InN, (10-10) film, about 12 Å thick | LDA | electron affinity (EA): 5.25 eV
chalcopyrite silver gallium selenide (110), d_slab = 6.4 Å | PBE | avg. NN distance rNN: 2.450 Å | slab thickness d between the centres of the outermost atoms: 5.074 Å | minimum interatomic distance: 2.348 Å
Ti4CN3 (010) in #12, d_slab = 7.5 Å | LDA | surface formation energy: 3.56 J/m²
MgAg2, film with its surfaces parallel to the (001) planes, t_film ≈ 10 Å, surface ∥ parent {0001}_hex, Al replacing the outermost Ag | PBEsol | vacuum work function: 3.94 eV